First-principles data

Formula; Space group; System; Theory; Result
orthorhombic LiAgF4; Cmc21, No. 36; -; r2SCAN+rVV10; E_f -1.88 eV per atom
Na2ZrSnTe4; P2/c; (10-1) surface, slab: large; the study of adsorption in HSE06 (starting from r2SCAN+rVV10's structures); E_ads of CO (HSE06) -0.63 eV
monoclinic RbLa7Cu16O32; P2, No. 3; -; r2SCAN+U; E_f -1.73 eV per atom
triclinic ordered LiSr0.75Ca0.25Ga0.75Al0.25N2; P-1, No. 2; -; r2SCAN+U ΔSCF, scaled to measurement; estimated energy of the first Ce³⁺ 4f–5d absorption band 1.84 eV